## LiSr3As2H (Pnma), at 300 K
r²SCAN results
κL along a in a single 100 nm grain: 1.8 W/m·K
κL ∥ b (within one 100 nm grain): 2.4 W/m·K
intragrain lattice thermal conductivity along c for a grain size of 100 nm: 1.2 W/m·K

## AsSe2 (#5), temp. 300 K
r²SCAN+rVV10 results
κL along a in a single 100 nm grain: 1.2 W/m·K
κL ∥ b (within one 100 nm grain): 1.1 W/m·K
intragrain lattice thermal conductivity along c for a grain size of 100 nm: 0.54 W/m·K